{"formula": "TaSn3S5Se3", "sg": "Pm", "xc": "rVV10", "atomic volume [Å³/atom]": 25}
{"formula": "PtPd2Zn", "sg": "Pmmm", "case": "in the PtPd2Al lattice", "xc": "r2SCAN", "electrical resistivity at 300 K [micro-ohm cm]": 14}
{"formula": "PdCo3GeSi3", "sg": "R3", "xc": "N12", "formation energy per atom [eV/atom]": -0.7}
{"formula": "MgSe", "sg": "P42/mnm", "xc": "PBEsol", "atomic volume [Å³/atom]": 27}
{"formula": "CsRbBi2S4", "sg": "C2", "xc": "RS-DDH", "theoretical minimum direct band gap [eV]": 3.314}
{"formula": "B2AsP", "sg": "P-4m2", "xc": "LDA", "atomic volume [Å³/atom]": 12}
{"formula": "SbSeCl", "sg": "C2/m", "case": "+3% equibiaxial strain in (100)", "xc": "rVV10", "theoretical minimum direct band gap [eV]": 1.236}
{"formula": "Cs2K2OAt2", "sg": "I4/mmm", "xc": "PBEsol", "arithmetic mean of the Voigt and Reuss shear moduli [GPa]": 4.37, "VRH-averaged elastic modulus E [GPa]": 11.63, "stiffness matrix element C11 [GPa]": 24.12, "stiffness matrix element C12 [GPa]": 11.49, "stiffness matrix element C13 [GPa]": 3.97}
{"formula": "Pt2S3Te", "sg": "P3m1", "xc": "r2SCAN+D3(BJ)", "a [angstrom]": 3.669, "lattice constant c [angstrom]": 10.30, "calculated density [g cm⁻³]": 8.489, "average nearest-neighbor distance [angstrom]": 2.458, "min. Te–1NN distance [angstrom]": 2.600, "largest Te–ligand distance in the first coordination shell [angstrom]": 2.600}
{"formula": "HfZnIn2", "sg": "P4/mmm", "xc": "HSE06", "remark": "doubtful", "average Fermi velocity [10⁵ m/s]": 8.320}
{"formula": "Cd5HgTe6", "sg": "P3m1", "xc": "r2SCAN", "electron band mass [m_e]": 0.07}
{"formula": "Ba3Lu4O9", "sg": "R32", "xc": "r2SCAN", "a [angstrom]": 5.999, "lattice constant c [angstrom]": 24.89, "calculated density [g cm⁻³]": 8.063, "average nearest-neighbor distance [angstrom]": 2.269, "min. Ba–1NN distance [angstrom]": 2.701, "largest Ba–ligand distance in the first coordination shell [angstrom]": 2.803}
{"formula": "PoTeSe4", "sg": "P2/m", "case": "+5.4% shear strain between [100] and [010]", "xc": "HSE06+D3(BJ)", "theoretical bandgap energy [eV]": 0.5}
{"formula": "CuAu-type InCuS2", "xc": "HSE06", "harmonic mean of the directional hole effective masses [m_e]": 0.370, "arithmetic mean of the Voigt and Reuss shear moduli [GPa]": 27.55, "VRH-averaged elastic modulus E [GPa]": 72.92, "highest Gamma-point phonon wavenumber of the calculated cell [1/cm]": 335.0, "Hill-averaged Poisson ratio": 0.324, "longitudinal sound velocity vl (polycrystalline) [km/s]": 4.753, "experiment": "InCuS2 (roquesite, I-42d): hole mass = 1.3 m_e (Hall effect)"}
{"formula": "NaSbOCl4", "sg": "C2/m", "xc": "HSE06+D3(BJ)", "remark": "doubtful", "harmonic mean of the directional hole effective masses [m_e]": 1.699}
{"formula": "Ti2IrSi5", "sg": "C222", "xc": "r2SCAN", "formation energy per atom [eV/atom]": -0.5}
{"formula": "La3CoAl3Si2", "sg": "P-62m", "xc": "r2SCAN", "calculated density [g cm⁻³]": 5.221, "average nearest-neighbor distance [angstrom]": 2.801, "a [angstrom]": 7.176, "lattice constant c [angstrom]": 4.371, "average Co-site bond length (9 nearest neighbors) [angstrom]": 2.762}
{"formula": "SiC", "sg": "I212121", "xc": "HSE06", "theoretical bandgap energy [eV]": 0.2, "experiment": "SiC (8H, P63mc): band gap = 2.86 eV (indirect, exciton gap)"}
{"formula": "CaGa2TiO6", "sg": "R3", "xc": "HSE06", "theoretical minimum direct band gap [eV]": 5.024}
{"formula": "CdBeSSe", "sg": "Pmn21", "case": "+0.8% equibiaxial strain in (001)", "xc": "r2SCAN", "largest Be–ligand distance in the first coordination shell [angstrom]": 2.329, "ε⊥ (normal to the (001) plane) [%]": -0.564}
{"formula": "MoGeSi", "sg": "I4mm", "xc": "PBEsol", "orientationally averaged ρλ figure of merit [10⁻¹⁶ Ω m²]": 54.19, "in-plane ρλ product [10⁻¹⁶ Ω m²]": 61.24, "ρλ along the c-axis [10⁻¹⁶ Ω m²]": 44.05, "Hill-averaged Poisson ratio": 0.170, "longitudinal sound velocity vl (polycrystalline) [km/s]": 7.384, "polycrystalline transverse sound velocity [km/s]": 4.658}
{"formula": "AuB", "sg": "P-3m1", "xc": "PET-OMAD-S (machine-learned potential)", "atomic volume [Å³/atom]": 12}
{"formula": "HgSn2ZnTe4", "sg": "C2/m", "xc": "HSE06", "D(E) averaged from about 0.2 eV below to about 0.2 eV above EF [states/eV per atom]": 0.318}
{"formula": "RhP", "sg": "Pnma", "xc": "PBEsol", "electrical resistivity at 300 K [micro-ohm cm]": 64}
{"formula": "GePb3C3Sn", "sg": "Amm2", "xc": "PET-OMat-S (machine-learned potential)", "bulk modulus B0 [GPa]": 65}
{"formula": "RuPt2AgAl2", "sg": "P-4m2", "xc": "HSE06", "atomic volume [Å³/atom]": 17}
{"formula": "Ti2Ir", "sg": "I4/mmm", "xc": "r2SCAN", "lowest Γ-point phonon frequency excluding acoustic modes (imaginary reported as negative) [1/cm]": 174.8, "phonon contribution to the basal-plane electrical resistivity at 300 K [micro-ohm cm]": 7.790, "c-axis resistivity due to electron-phonon scattering at 300 K [micro-ohm cm]": 16.41, "electron-phonon interaction constant lambda": 0.155, "electronic MFP λe (T = 300 K) [nm]": 16.58}
{"formula": "chalcostibite CuSbS2", "sg": "Pnma", "case": "-0.5% biaxial strain in the (001) plane", "xc": "r2SCAN", "E(ε) − E(0) [meV/atom]": 0.350, "mean biaxial stress (tension positive) [GPa]": -0.538}
{"formula": "HfTi2Ru", "sg": "P4/mmm", "xc": "HISS", "D(E) averaged from about 0.2 eV below to about 0.2 eV above EF [states/eV per atom]": 0.789, "average Fermi velocity [10⁵ m/s]": 3.486}
{"formula": "K2ScTlI6", "sg": "R3", "xc": "PET-OMAD-S (machine-learned potential)", "lowest Γ-point phonon frequency excluding acoustic modes (imaginary reported as negative) [1/cm]": 27.92}
{"formula": "MgZr2Cu", "sg": "P4mm", "xc": "PBEsol", "electrical resistivity at 300 K [micro-ohm cm]": 32}
{"formula": "K2CdGeS4", "sg": "C2", "xc": "PBEsol", "theoretical bandgap energy [eV]": 2.3}